- aqueous [TeO2(C2H4NO2)(OH)3]²⁻, octahedral, singlet, ligand bound by 1 amine N; ligand, in any protonation state: glycinate: B3LYP-D4/C-PCM with 12 explicit outer waters average bond distance between Te and the amine N of the ligand 2.319 Å, average Te–O(oxo) bond length 1.886 Å, d_avg(Te–OH) 1.995 Å, number of hydrogen bonds donated to outer-sphere water molecules 3, number of hydrogen bonds accepted from outer-sphere water molecules 9